Calculated properties

Ta2Mo4BC3 (space group Amm2, no. 38) / DFT (LDA) (remark: doubtful: it includes the strain energy of another functional's geometry) / mixing energy relative to TaMo2B2 and TaMo2C2 in the P4/mbm structure 26.73 meV/atom